Computed values

crystal & symmetry & case & method & density of states within about 0.4 eV of the Fermi level [states/eV per atom] \\
\hline
SbAsP$_{6}$ & Pm & - & LDA & 0.213 \\
RhZn2Ga & P4/mmm & Cu substituting for Rh, 1 in 8 & PBEsol & 0.352 \\
CuIr$_{3}$Hf$_{4}$ & Pmm2 & $\mathrm{Ni_{Cu}}$ center, 1 in 4 & PBEsol & 0.608 \\
Ni$_{2}$Y$_{5}$As & Fmmm & neutral $\mathrm{As_{i}}$ center, 32-atom cell & HSE06 & 0.627 \\